DFT results

Ca-Ti codoped zincblende GaN with 25% and 25% of the cations replaced, respectively, fully relaxed Ga24Ca12Ti12N48 supercell, one special quasi-random structure; DFT (LDA) (remark: not checked against measurements); relative energy (wurtzite phase = 0) 107.9 meV per formula unit
Si• with Ge, O and Si back bonds near the interface of HfO2/SiO2 on Si0.75Ge0.25(001) coherently strained to Si, 0.6 Å into the Si0.75Ge0.25 from interface 1, the upper (001) face of Si0.75Ge0.25 against SiO2, total charge 0, reaction: Si• + HF → Si-F + H; DFT-r2SCAN (remark: one path at one site in one model; the released atom ends up bonded, not free; the reactants have a lower arrangement; not checked against measurements); activation barrier in the forward direction 0.95 eV; reaction energy -0.91 eV
shorted MIM capacitor with a wurtzite Zn0.67Mg0.33O(0001) dielectric and Pt(111) electrodes, film: 8 cation layers, single domain, alloy ordering: zigzag minority-cation chains, electrodes: FCC Pt strained to film, interfaces: abrupt; RPBE on r²SCAN+rVV10 geometries (remark: the same calculation in HSE06 missed its lab check; a band edge may be pinned at the Fermi level); conduction-band offset from the electrode Fermi level (P away from the interface) 0.29 eV; electron barrier Φe at the interface with positive bound polarization charge 0.85 eV; depth of the valence-band maximum below the electrode Fermi level (P away from the interface) 1.54 eV; Schottky barrier for holes ΦBp (P toward the contact) 0.97 eV
TiSi [Pnma], randomly placed Ti vacancies, 6.2 per 100 lattice sites, or 12% of the Ti sites; DFT-PBEsol; density of states at the Fermi level 0.54 states/(eV atom)
zinc blende aluminum arsenide, O_i center, q = -2; DFT-HSE06; oxygen–aluminum distance for the 4 closest aluminum neighbors 1.98 Å; k_stretch(O–Al) for the 4 nearest Al atoms 1.6 eV/Å²; oxygen–arsenic distance for the 6 closest arsenic neighbors 2.98 Å; k_stretch(O–As) for the 6 nearest As atoms 2.6 eV/Å²
Ni vacancy on Si-terminated fluorite NiSi2(111), bulk-terminated, minimum-surface-energy termination; DFT-PBEsol (remark: the same calculation in r2SCAN missed its lab check on pure metals' adatoms; which defect holds an off-stoichiometry is unsure; a lower path may exist; a lower form of the defect may exist; this ideal face wouldn't be stable in equilibrium); total activation energy of diffusion (E_form + E_mig), stoichiometric crystal at 300 °C 2.69 eV
free-standing (100) slab of monoclinic (P21/c) Hf0.5Zr0.5O2 with 6 cation layers, alternating Hf and Zr planes, 1 HF adsorbed per 27 Å² cell on each surface; one-shot HSE06 on r²SCAN+rVV10 orbitals and geometries (remark: not checked against measurements; sensitive to the arrangement of H; the k-mesh can miss a band edge); Eea relative to the bulk conduction-band edge (mean of both sides) 3.57 eV
bare copper(111), reaction CHO2* + H2O → HCOOH + OH* at a full inhibitor layer of HCOOH (bound by HCOOH → CHO2* + ½ H2; 6.7 per nm²), supercell area 1.48 nm², p_gas = 10 Pa; transition-state theory on optB88-vdW//r²SCAN+rVV10 (remark: r2SCAN+rVV10 missed its lab check on layers' densities and losses; includes a rearrangement of the surface); activation energy of the reaction from the adsorbed state, from the local Arrhenius slope at 250 °C 0.30 eV; log10 of the forward rate constant from the adsorbed state (s⁻¹) at 250 °C 10.4
post-reaction complex for the gas-phase ligand metathesis ZrCl4 + Zn(C2H5)2 → Zr(C2H5)Cl3 + Zn(C2H5)Cl, S = 0; ωB97X-D3(BJ); order of the additional chlorine-zinc bond between the two reacting species from Mayer analysis 0.48; Hirshfeld charge of the first reactant fragment -0.21 e
gas-phase ion-pair formation e⁻ + EtSH → CH3CH2S⁺ (rearranged) + H⁻ + e⁻, parent molecule: ethanethiol; PBE0-D3(BJ)//ωB97X-D3(BJ) (remark: not checked against measurements); Eth (thermochemical, 0 K) 10.18 eV
gas-phase dissociative ionization e⁻ + ZnEt(NiPr2) → ZnEt + NiPr2⁺ (rearranged) + 2 e⁻; B2GP-PLYP-D3(BJ)//ωB97X-D3(BJ) (remark: not checked against measurements); Eth (thermochemical, 0 K) 8.15 eV
gaseous NiOCl, name: chlorooxonickel; r²SCAN-D4//ωB97X-D3(BJ) (remark: not checked against measurements); vertical ionization potential 11.03 eV; vertical first electron affinity 3.21 eV; EA_ad 3.18 eV; anion vertical electron detachment energy (VEDE) 3.29 eV
reaction Ti(CH3CH(CH3)OH)(CH3CH(CH3)O)(NH)* → Ti(CH3CH(CH3)O)(NH)* + CH3CH(CH3)OH* on N/Ti-terminated TiN(100); r²SCAN+rVV10//rev-vdW-DF2 (remark: this method puts whole depositions too far uphill); ΔrE for separately adsorbed species 0.20 eV
gaseous CrCp2; ωB97M(2)//PBE0-D3(BJ) (remark: a ground state's spin is unsure); energy of the quintet relative to the triplet 75.4 kJ/mol; E(BS singlet) − E(triplet) 36.8 kJ/mol
clean CoSi2(111) surface with Si–Co–Si trilayer termination, O atom (bonded to H and Si, and to Si of the surface) of intact adsorbed SiMe3(OH), 0.91 nm⁻² coverage; r²SCAN ΔSCF on r²SCAN+rVV10 geometries (remark: its lab check passed, but had no case like this); O 1s XPS peak position on a Fermi-referenced binding-energy scale calibrated with one measured line 533.26 eV
Ta(NH2)Cl4* dissociation to Ta(NH2)Cl3* + Cl* over ε-TaN(10-11) with N termination; harmonic transition-state theory on RPBE//rev-vdW-DF2; lg(k_rev/s⁻¹) at 300 °C, site-normalised, unit coverages -1.5
Ru(C2H4)Cl(CO)3* → RuCl(CO)3* + C2H4* on Ru(0001); harmonic transition-state theory on RPBE//rev-vdW-DF2 (remark: only an estimate, as no saddle converged); lg(k_rev/s⁻¹) at 300 °C, site-normalised, unit coverages 5.0
CH3-functionalized α-cristobalite SiO2(101) with 4.9 Si–CH3 sites/nm², surface C atom (bonded to 3 H, and to N of the adsorbate; 1.9 Å above the adsorbate-free surface's top heavy atom) beside reacted N2O (turned into CH3N2O (with CH3 from the slab, on Si)), 0.61 nm⁻² coverage; r²SCAN on r²SCAN+rVV10 geometries (remark: other products may be lower); ground-state Bader charge of C 0.31 e; QTAIM charge of C in the presence of the core hole, including the hole's charge -0.79 e
the gas-phase dissociative ionization e⁻ + CoMe2 → CoMe + CH3⁺ + 2 e⁻; CCSD(T)//ωB97X-D3(BJ) (remark: not checked against measurements; spin-contaminated); Eth (thermochemical, 0 K) 12.05 eV
the Si vacancy on Sc/Si-terminated CrB-type ScSi(001), ideal cut; PBEsol + transition-state theory with r²SCAN vibrations (remark: the same calculation in r2SCAN missed its lab check on pure metals' adatoms); decimal logarithm of the defect diffusivity in cm²/s for surface migration across [100] at 300 °C -19.3; common logarithm of the surface mass-transport product δD (cm³/s) across [100] in stoichiometric material at 100 °C -48.1; common logarithm of the surface mass-transport product δD (cm³/s) across [100] in stoichiometric material at 300 °C -34.6; common logarithm of the surface mass-transport product δD (cm³/s) across [100] in stoichiometric material at 400 °C -30.8
the MnP-type NiSi(010) / Si-terminated fluorite NiSi2(111) junction, listed from the bottom up, matched at 4:9 surface cells, strained by up to 1.7%, each crystal's close-packed rows turned from the last one's by 13°; PBEsol + Landauer transport (remark: the same calculation in r2SCAN missed its lab check on sharp joins of pure metals; an idealized interface); area-specific resistance 2.97 fΩ m²; average reflection probability for electrons incident from the lower NiSi 62.5 %; average electron reflection probability on incidence from the upper NiSi2 64.2 %; ballistic Landauer conductance per unit area 0.2130 ×10¹⁵ S/m²
Si(111), H-capped at every top Si atom, with F in place of 2.6 H per nm², reaction H(surface) + HF(g) → F(surface) + H2(g), in-plane supercell area: 1.15 nm2; HSE06//r²SCAN+rVV10 (remark: r2SCAN+rVV10 missed its lab check on metals); mean energy change of the reaction on going from zero to this coverage -0.82 eV; average reaction energy from 0.9 per nm² to this coverage -0.81 eV
amorphous In-Zn-O with In:Zn = 1:3, H atom (neighbours Zn at 1.67 Å (which has 3 O), Zn at 1.81 Å (3 O); nearest O at 2.84 and 2.84 Å) at an O vacancy holding two H (charge +2; as one H on metal and a hydroxyl; the missing O was bonded to 1 In and 3 Zn; nearest metals Zn at 2.0 Å, Zn at 2.3 Å, Zn at 2.4 Å, In at 2.4 Å and Zn at 3.2 Å); LAK on r²SCAN geometries (remark: such values missed their lab check, which had only other elements; a learned potential made the glass); ²H quadrupole coupling C_Q (eQV_zz/h) 0.038 MHz; electric field gradient asymmetry parameter 0.87
gaseous H5B3N3 (SMILES [B]1NBNBN1); ωB97M-V//ωB97X-D3(BJ) (remark: not checked against measurements); EA_ad 0.31 eV
the gas-phase dissociation GeF2(NH2)⁻ → GeF(NH2)⁻ + F; ωB97M-V//ωB97X-D3(BJ) (remark: not checked against measurements); 0 K dissociation energy 5.81 eV
adsorbed Al atom on Mo(110); rev-vdW-DF2; Bader charge on the adsorbate (net) 0.47 e; work-function difference between the surface with and without the adsorbate, one adsorbate per 1.12 nm² -0.17 eV; top harmonic vibrational frequency of the adsorbed species 281 cm⁻¹
rearranged form of bare monoclinic HfO2(001), after replacing 8.5 O per nm² by S, in-plane supercell area: 1.05 nm2; r²SCAN+rVV10 (remark: a rebuilt layer, which a real surface needn't reach); mean net atomic charge (Bader) before modification, surface Hf that gains 2 added S neighbours 2.66 e; mean Bader charge of surface Hf bonded to 2 added S, after modification 2.50 e; mean d(Hf–O) of intact back bonds, pre-modification, surface Hf receiving 2 added S 2.145 Å; mean Hf–O back-bond length after modification, intact back bonds of surface Hf bonded to 2 added S 2.201 Å
gas-phase reaction Sn(OEt)4 → SnH(OEt)3 + MeCHO; transition-state theory on PBE0-D3(BJ) (remark: not checked against measurements); log10 of the high-pressure-limit unimolecular rate constant k∞ in s⁻¹ at 200 °C -7.5; log10 of the high-pressure-limit unimolecular rate constant k∞ in s⁻¹ at 300 °C -3.8; log10 of the high-pressure-limit unimolecular rate constant k∞ in s⁻¹ at 400 °C -1.2
cubic scandium trialuminide [#221], one S atom captured by the Sc monovacancy, 4 Al and 1 Sc around the S atom, energy to form the vacancy counted, S2 gas as the S source, removed Sc placed in a pure Sc reservoir; r²SCAN+rVV10 on rescaled r²SCAN geometries (remark: not checked against measurements); dissolution energy neglecting zero-point vibrations 2.04 eV; solution energy including r2SCAN zero-point energy 2.07 eV
4H-SiC [P63mc], Zn on Si's site, 4H polytype, charge -1, spin 1/2, on the hexagonal site of Si, about Cs symmetry, nucleus: Zn with 4 C at 2.00 to 2.17 Å, part of the defect, 2.17 Å from the atom with the most spin; DD-PBE0 on HSE06 geometries (remark: the isotropic part lacks core polarization); isotropic hyperfine coupling constant of ⁶⁷Zn -30.3 MHz; ⁶⁷Zn anisotropic hyperfine constant b (A∥ = a + 2b) 10.6 MHz
amorphous InGaZnO4 of low density (4.75 g/cm³), Ga atom (bonded to 4 O; 3.45 Å from the defect) at interstitial H (charge -1; as H on metal; nearest metals Ga at 1.6 Å, In at 2.9 Å, Zn at 2.9 Å, In at 3.1 Å and Zn at 3.1 Å); HSE06 on r²SCAN geometries (remark: such values missed their lab check; a learned potential made the glass; the structure isn't a minimum in HSE06; usually not the lowest form at this charge; includes a lasting rearrangement of the glass); nuclear quadrupole coupling constant C_Q of ⁷¹Ga -24.2 MHz
reaction Rh(acac)(cod)* → Rh(CH3C(O)CHC(CH2)O)(cod)* + H* on Rh(111) precovered with 5.7 NH per nm², 1.57 nm² cell, acac: acetylacetonate, cod: 1,5-cyclooctadiene; harmonic transition-state theory on rev-vdW-DF2 (remark: this method missed its lab check on clean surfaces' barriers; may be too fast, as any rise to the separated fragments isn't counted); log10(k1/s⁻¹), forward step, T = 200 °C -1.3; log10(k1/s⁻¹), forward step, T = 300 °C 0.8; log10(k1/s⁻¹), forward step, T = 400 °C 2.3